{"formula": "hexagonal SiC", "sg": "P6_3mc", "case": "C replacing Si at the C-core Frank partial of vacancy type, 4H polytype, b = 1/4[0001], ξ along ⟨11-20⟩, faulted (0001) plane, lowest-energy core among those searched, 12.3 Å line length per defect", "xc": "r²SCAN", "distance from C to its nearest atom (at the core, charge 0) [Å]": 1.53, "Löwdin charge of C (at the core, charge 0) [e]": 0.09, "distance of its best site from the core's centre (charge 0) [Å]": 2.3, "excess Voronoi volume of its best site in the clean core (charge 0) [%]": -10.8}